Simulation summary

Within r²SCAN, KLiMgS2 in C2/m is found to have a conduction-band density-of-states effective mass of 0.40 m_0, a 300 K effective density of conduction-band states N$_{C}$ of 6.2e+18 cm^-3, a splitting between the lowest and second-lowest conduction bands of 1.52 eV, a hole effective mass of 3.2 m_0, a valence-band density-of-states effective mass of 5.5 m_0 and an effective density of states in the valence band at room temperature of 3.2e+20 cm^-3.

Li$_{4}$OCl$_{2}$ in I4/mmm was studied in r²SCAN, where its conduction-band density-of-states effective mass equals 0.55 m_0, its 300 K effective density of conduction-band states N$_{C}$ equals 1e+19 cm^-3, its splitting between the lowest and second-lowest conduction bands equals 1.48 eV, its hole effective mass equals 3.8 m_0, its valence-band density-of-states effective mass equals 9.3 m_0 and its effective density of states in the valence band at room temperature equals 7.2e+20 cm^-3.